| Crystal | Case | Functional | Remark | Closest approach of the molecule's C to any surface Ta atom [angstrom] | Closest approach of the molecule's Ru to any surface N atom [angstrom] | Maximum relative elongation of the molecule's Ru–C bonds on adsorption [%] | Bader charge of the adsorbate [e] |
|---|---|---|---|---|---|---|---|
| bare cubic TaN(100), distorted | bis(2,4-dimethylpentadienyl)ruthenium adsorbed, 1.54 nm² cell | r2SCAN+rVV10 | includes a rearrangement of the surface; its electronic state is in doubt; the adsorbed molecule has a nearly broken bond; the ideal slab's distortion is peculiar to this cell | 2.18 | 2.07 | 109 | -2.19 |